First-principles data

[PET-OMat-S (machine-learned potential)] ordered Ba0.5Ca0.5Al4 in Cmmm, Rb incorporated on the Ba sublattice, site fraction 1/4: ΔE_sub = 1.69 eV
[MACE-MPA-0 (machine-learned potential)] TaN in P-6m2, Nb substituting for Ta, under -2.4% of biaxial strain in the (0001) plane, 1 in 18: ΔE_sub = 0.00 eV
[GGA-PBEsol] ZnSiN2 (zinc silicon nitride) in R3m, Ga incorporated on the Si sublattice, at a (0001) biaxial strain of -1.6% (ordered structure's axes), site fraction 1/7 (remark: doubtful: it includes the strain energy of another functional's geometry): ΔE_sub = 1.05 eV
[MACE-MPA-0 (machine-learned potential)] PbSnSe2 in R-3m, Ga substituting for Sn, 1 in 7: ΔE_sub = 0.34 eV
[rSCAN] vacancy-ordered double perovskite dicesium tin hexaiodide, Ge incorporated on the Sn sublattice, site fraction 1/4 (remark: doubtful: it includes the strain energy of another functional's geometry): ΔE_sub = 1.35 eV
[revPBE] Al2Ga3InN6 in P-4m2, Sc incorporated on the In sublattice, site fraction 1/4 (remark: doubtful: it includes the strain energy of another functional's geometry): ΔE_sub = -3.78 eV
[PET-MAD-S 1.6 (machine-learned potential)] alpha-diplatinum silicide, Zn incorporated on the Si sublattice, site fraction 1/8 (remark: doubtful): ΔE_sub = 0.64 eV
[GGA-PBEsol] NiCo4Si10 in P-1, Ir incorporated on the Co sublattice (site 2 of 2), site fraction 1/8 (remark: doubtful: it includes the strain energy of another functional's geometry): ΔE_sub = 0.28 eV
[PET-OMAD-S (machine-learned potential)] AlCoO3 in R-3, Ga incorporated on the Al sublattice, site fraction 1/8: ΔE_sub = 2.95 eV
[PET-OMat-S (machine-learned potential)] ordered Ge0.9Si0.1 in I-4m2, P incorporated on the Ge sublattice (site 2 of 5), site fraction 1/27: ΔE_sub = 0.20 eV
[rev-vdW-DF2] ordered MoS0.5Se1.5 in P3m1, Sb incorporated on the Se sublattice (site 2 of 3), site fraction 1/12: ΔE_sub = 1.83 eV
[GGA-PBE] InZn2Sc3O8 in Cm, Ti incorporated on the Sc sublattice (site 3 of 3), site fraction 1/6 (remark: doubtful: it includes the strain energy of another functional's geometry): ΔE_sub = 1.43 eV
[DFT-LDA] ordered Ga0.5Al0.5As in P1, Sn incorporated on the Ga sublattice (site 1 of 3), site fraction 1/6 (remark: doubtful): ΔE_sub = 1.24 eV
[GGA-PBE] NaCl-type hafnium(IV) carbide, Sc incorporated on the Hf sublattice, site fraction 1/16: ΔE_sub = 1.10 eV
[optB86b-vdW] ScLi6Na in R-3m, Ga incorporated on the Li sublattice (next to 4 Li, 1 Na and 3 Sc), site fraction 1/24 (remark: doubtful: it includes the strain energy of another functional's geometry): ΔE_sub = -1.59 eV
[GGA-PBEsol] MgZnSn2O6 in R3, Cu substituting for Zn, 1 in 4: ΔE_sub = 2.50 eV
[PBE+D3] Ga7P6As in Cm, Al incorporated on the Ga sublattice (site 2 of 4), site fraction 1/14 (remark: doubtful: it includes the strain energy of another functional's geometry): ΔE_sub = -0.39 eV
[MACE-MPA-0+D3(BJ) (machine-learned potential)] Hf3Si3N8 in R3, C incorporated on the N sublattice (next to 2 Si), site fraction 1/16: ΔE_sub = 2.60 eV
[PBE+D3(BJ)] beta-tritin tetranitride, S incorporated on the N sublattice (site 2 of 2), site fraction 1/16 (remark: doubtful: it includes the strain energy of another functional's geometry): ΔE_sub = -0.79 eV
[MACE-MPA-0+D3(BJ) (machine-learned potential)] ZnS (zinc monosulfide) in R3m, Sb incorporated on the S sublattice (site 1 of 3), site fraction 1/12: ΔE_sub = 3.17 eV
[r²SCAN] L10 PtNi, Pd incorporated on the Pt sublattice, site fraction 1/16 (remark: doubtful: it includes the strain energy of another functional's geometry): ΔE_sub = 0.30 eV
[GGA-PBEsol] Pt (platinum), Zn substitutional, site fraction 1/27: ΔE_sub = -1.43 eV
[PET-OMat-S (machine-learned potential)] Ir2CoPdSi8 in Cmmm, Cu incorporated on the Ir sublattice, site fraction 1/4: ΔE_sub = 1.87 eV
[SevenNet-l3i5 (machine-learned potential)] SnGe in P3m1, Bi substituting for Ge (next to 4 Ge), 1 in 12: ΔE_sub = 0.33 eV